Simulation summary

According to optB86b-vdW, a parallel bilayer of MoSe2 midway between AbA BcB and AbA CaC stacking (at -2% biaxial strain, sites lettered from the bottom, anions in capitals) (remark: not checked against measurements; sensitive to the choice of valence shells) has an energy difference ΔE with respect to the AbA BcB stacking order of 15.16 meV per unit cell and a van der Waals gap (distance between facing atomic planes) of 3.323 Å.
At the RPA@PBEsol on r²SCAN+rVV10 geometries level, a bilayer of H-MoSTe (Te-Mo-S from the bottom) on WSe2 in AbA CaC stacking (sites lettered from the bottom, anions in capitals, strained to a common lattice) (remark: not checked against measurements; sensitive to the layer spacing, which this method didn't relax) shows an energy difference ΔE with respect to the AbA BcB stacking order of -5.93 meV per unit cell.